HSE06 run on TiMnTe4 (titanium manganese telluride) (space group No. 164), [11-20], [0001] shear strain component = +2.25% finished: computed band gap = 0.0 eV
PBEsol run on ZrSc3Ag4Ga4 (space group C2/m) finished: longitudinal speed of sound in a polycrystal = 4.824 km/s, transverse speed of sound in a polycrystal = 2.673 km/s, elastic Debye temperature = 339.1 K
PBEsol run on InTa4GeN2 (space group No. 187) finished: phonon-limited resistivity at 300 K = 33 μΩ cm
PBEsol run on YCo2P2 (yttrium cobalt phosphide) (space group No. 139), -2.4% (100) biaxial strain finished: density of states within about 0.2 eV of the Fermi level = 0.483 states/eV per atom, spin polarisation near the Fermi level = -2.53 %, largest spin moment on one atom = 0.568 μB, energy relative to the unstrained cell = 18.16 meV/atom, mean in-plane stress, positive in tension = -9.525 GPa